formula  case  method  remark  result
α-cristobalite SiO2(101) with 4.9 single silanols per nm²  O atom (in C12H21O5Ti; bonded to C and Ti; accepting an H bond from O; one of 2 alike) of the adsorbed product of the step O-Ti(C5Me5)(OMe)2* + O3 → O-Ti(OMe)2(C5Me5O3)* (earlier: Ti(C5Me5)(OMe)3 binds at O-H and loses OMe as MeOH), coverage 0.61 per nm²  HSE06 ΔSCF on r2SCAN+rVV10 geometries  its lab check passed, but had no case like this; the product may have lower forms  EB(O 1s) (adsorbate-free surface E_vac = 0, calibrated to one experimental line) 537.11 eV; XPS chemical shift of O 1s from the substrate component -0.84 eV
amorphous HfO2 bearing 6.7 fluorine atoms per square nanometer  surface O atom (bonded to O and 3 Hf; 4.7 Å below the adsorbate-free surface's top heavy atom; one of 2 alike) beside reacted ClF3 (split into ClF2 (on Hf) and F (on Hf)), coverage 0.84 per nm²  r2SCAN ΔSCF on r2SCAN+rVV10 geometries  its lab check passed, but had no case like this; one small patch, and a learned potential made the glass; the surface is metastable, as it has a lower form; other products may be lower; less sure, as electrons probably drifted into a level that the hole pulls down  EB(O 1s) (adsorbate-free surface E_vac = 0, calibrated to one experimental line) 538.07 eV; XPS chemical shift of O 1s from the substrate component 2.44 eV; O 1s final-state shift vs. the substrate line 0.14 eV
hydroxylated α-Al2O3(0001), with 15.3 bridging OH per nm²  O atom (in C2H6AlO; bonded to C and Al; accepting an H bond from O) of the adsorbed product of the step O-AlMe2* + H2O2 → O-AlMe(OMe)* + H2O (earlier: AlMe3 monomer binds at O-H and loses Me as CH4), coverage 0.73 per nm²  HSE06 ΔSCF on r2SCAN+rVV10 geometries  its lab check passed, but had no case like this; the product may have lower forms  EB(O 1s) (adsorbate-free surface E_vac = 0, calibrated to one experimental line) 535.39 eV; XPS chemical shift of O 1s from the substrate component 1.24 eV
amorphous InGaZnO4 surface with OH at an areal density of 6.9 nm⁻²  surface O atom (bonded to Ga, and to Si of the adsorbate; 0.4 Å below the adsorbate-free surface's top heavy atom; one of 2 alike) beside the adsorbed product of the step O-H* + O-SiCl3* → (O)2SiCl2* + HCl (earlier: SiCl4 binds at O-H and loses Cl as HCl), coverage 0.86 per nm²  r2SCAN ΔSCF on r2SCAN+rVV10 geometries  its lab check passed, but had no case like this; one small patch, and a learned potential made the glass; the surface is metastable, as it has a lower form; the product may have lower forms  EB(O 1s) (adsorbate-free surface E_vac = 0, calibrated to one experimental line) 536.04 eV; XPS chemical shift of O 1s from the substrate component 1.50 eV; initial-state term of ΔEB(O 1s) relative to the substrate line 0.38 eV; O 1s final-state shift vs. the substrate line 1.12 eV